First-principles data

Calculations on BeZnSe₂ [P-4m2, No. 115] with PET-OMAD-S (machine-learned potential) yield an excess enthalpy over a mechanical mixture of F-43m ZnSe and F-43m BeSe of 22.19 meV per atom.